Computed values

* Zn$_{3}$TeS$_{2}$ (I2$_{1}$2$_{1}$2$_{1}$, No. 24), +1% equibiaxial strain in (001): r2SCAN (remark: without LO-TO splitting) highest Γ-point phonon frequency 316 cm⁻¹